Simulation summary

formula, system, functional, remark, result
Nb₃Pt (111)/KLaS₂ (0001) interface, -, r2SCAN+rVV10, this method failed a lab check: work of separation, work of separation W_sep 0.60 J/m2
Si (100) contacted by NbB, -, r2SCAN with HSE06 band edges, this method failed its lab check, Schottky barrier height for electrons 0.39 eV; Schottky barrier height for holes 0.73 eV
InAlAs₂ (110) contacted by TiGe₂, -, r2SCAN meta-GGA, -, interfacial energy σ 0.89 J/m2
GaN (0001̄) contacted by Ba, -, r2SCAN with HSE06 band edges, this method failed its lab check, Schottky barrier height for electrons 1.62 eV; Schottky barrier height for holes 1.53 eV
Ti₅Si₃(101̄1)/Si(001) contact with In dopant atoms on interfacial Si sites, 1.69×10¹⁴ per cm², r2SCAN meta-GGA, another sort of site lies lower; an idealized interface; this method failed its lab check, n-type Schottky barrier height 0.45 eV; p-type SBH 0.33 eV
t-HfO₂ (001) (distorted by relaxation)/HfN (100) interface, -, r2SCAN+rVV10, this method missed its lab check, film's through-thickness static dielectric constant κ 18.6
Ta₃Os on an Al₂O₃ substrate, -, r2SCAN meta-GGA, a learned potential made the glass; this method failed a lab check: effective work function on HfO₂, effective work function (EWF) 3.928 eV
6H-SiC (0001̄) contacted by LaCu₂, -, r2SCAN with HSE06 band edges, this method failed its lab check, Schottky barrier height for electrons 1.96 eV; Schottky barrier height for holes 0.95 eV
ZnSe/GaAs0.9375Sb0.0625 on GaAs(110), -, HSE06+SOC, this method failed a lab check: barrier for electrons, conduction band lineup (GaAs₀.₉₃₇₅Sb₀.₀₆₂₅ measured from ZnSe) -0.096 eV
Cr₃Si (100)/ZrSiO₄ (110) interface, -, r2SCAN+rVV10, this method failed a lab check: work of separation, work of separation W_sep 1.48 J/m2
InP/In0.625Ga0.375As0.9375P0.0625 on InP(001), -, HSE06+SOC, -, conduction band lineup (In₀.₆₂₅Ga₀.₃₇₅As₀.₉₃₇₅P₀.₀₆₂₅ measured from InP) -0.354 eV; valence band lineup (InP measured from In₀.₆₂₅Ga₀.₃₇₅As₀.₉₃₇₅P₀.₀₆₂₅) -0.434 eV; theoretical bandgap of InP 1.384 eV; theoretical bandgap of In₀.₆₂₅Ga₀.₃₇₅As₀.₉₃₇₅P₀.₀₆₂₅ 0.595 eV
interface between Ta₀.₇Ti₀.₃O₂.₃₅ and MoS₂ monolayer, -, r2SCAN with hybrid band edges, a learned potential made the glass; this method failed its lab check, ΔE_c (Ta₀.₇Ti₀.₃O₂.₃₅ minus MoS₂) 0.908 eV; ΔE_v (barrier for holes from MoS₂ into Ta₀.₇Ti₀.₃O₂.₃₅) 2.202 eV
ZnO (0001̄) contacted by IrSn₂, -, r2SCAN meta-GGA, -, interfacial energy σ 1.26 J/m2
interface between Si₀.₈Er₀.₂O₁.₉ and GaN, -, r2SCAN with hybrid band edges, a learned potential made the glass; 4f levels left out, ΔE_v (barrier for holes from GaN into Si₀.₈Er₀.₂O₁.₉) 1.682 eV
R-3m PdCoO2(0001) on Fm-3m CoSi2(111), -, r2SCAN+rVV10, -, work of separation W_sep 4.93 J/m2; minimum atom–atom distance between film and substrate 2.21 Å; Φ(PdCoO₂) − Φ(CoSi₂) -0.75 eV
W (111)/PtSe₂ monolayer, -, r2SCAN+rVV10 with HSE06 band edges, "the sheet didn't stay whole; this method failed a lab check: a barrier's change between two contacts, against spectra", Schottky barrier height for electrons 1.568 eV; Schottky barrier height for holes 0.173 eV
monoclinic ZrO₂ (111̄)/Ag₂BaGeS₄ (001) heterointerface, -, r2SCAN+rVV10 with HSE06 band edges, -, valence band lineup (ZrO₂ measured from Ag₂BaGeS₄) -2.42 eV; conduction band lineup (ZrO₂ measured from Ag₂BaGeS₄) 1.16 eV
Si (100) contacted by Sr₅Si₃, -, r2SCAN with HSE06 band edges, this method failed its lab check, Schottky barrier height for electrons 0.19 eV; Schottky barrier height for holes 0.93 eV
Ni₃Sn₄ (100)/rhombohedral LaAlO₃ (011̄2) interface, -, r2SCAN+rVV10, -, minimum atom–atom distance between film and substrate 1.84 Å
"largely disordered Pb on a HfO₂ substrate, with 2 interfacial O atoms per nm²", -, r2SCAN meta-GGA, a learned potential made the glass; this method failed its lab check, effective work function (EWF) 4.533 eV
6H-SiC (0001̄) contacted by Au₂Bi, -, r2SCAN with HSE06 band edges, this method failed its lab check, Schottky barrier height for electrons 0.89 eV; Schottky barrier height for holes 2.02 eV
"crystalline AlV on a ZrO₂ substrate, with 7 interfacial O atoms per nm²", -, r2SCAN with HSE06 band edges, a learned potential made the glass; doubtful, Schottky barrier height for holes 4.14 eV
CaSe (100)/MgAl₂O₄ (100) interface, -, r2SCAN+rVV10, -, minimum atom–atom distance between film and substrate 2.18 Å
C in place of As at the interface of Pt(001) on GaAs(001), 1.56×10¹⁴ per cm², HSE06 hybrid DFT, an idealized interface; the same calculation in r2SCAN failed its lab check on Si and Ge, segregation energy E_seg from the GaAs interior -0.89 eV
TaN (101̄1) (P6̄2m)/body-centered cubic W (110) interface, -, r2SCAN+rVV10, -, work of separation W_sep 4.21 J/m2; minimum atom–atom distance between film and substrate 1.95 Å; Φ(TaN) − Φ(W) -0.93 eV
Sb₂Se₃ (100)/AlP (100) heterointerface, -, r2SCAN+rVV10 with HSE06 band edges, -, valence band lineup (Sb₂Se₃ measured from AlP) 0.36 eV; conduction band lineup (Sb₂Se₃ measured from AlP) -0.56 eV
"crystalline Hf₃NbN₄ on a HfO₂ substrate, with 4.5 interfacial O atoms per nm²", -, r2SCAN with HSE06 band edges, a learned potential made the glass; doubtful, Schottky barrier height for holes 3.638 eV
BP (110)/MgB₄ (101) interface, -, r2SCAN+rVV10, -, work of separation W_sep 1.90 J/m2; minimum atom–atom distance between film and substrate 1.90 Å; interface dipole 2.03 eV
monoclinic MoTe₂ (001)/CdSiAs₂ (110), -, r2SCAN+rVV10 with HSE06 band edges, this method failed a lab check: a barrier's change between two metals on one substrate, Schottky barrier height for electrons 0.97 eV; Schottky barrier height for holes 0.48 eV
SrO₂ (001)/PrBr₃ (101̄1) heterointerface, -, r2SCAN+rVV10 with HSE06 band edges, 4f levels left out, valence band lineup (SrO₂ measured from PrBr₃) 1.82 eV; conduction band lineup (SrO₂ measured from PrBr₃) 2.22 eV
P-3m1 PtTe2(0001) on P63/mmc MoSe2(0001), -, r2SCAN+rVV10, -, minimum atom–atom distance between film and substrate 3.58 Å; interface dipole -0.06 eV
CoSi₂ (110)/ZrSe₂ monolayer, -, r2SCAN+rVV10, -, unrelaxed interfacial cleavage energy 0.782 J/m2; interfacial separation d_int 2.432 Å; contact work function 5.053 eV; E_vac(with sheet) − E_vac(without sheet) -0.038 eV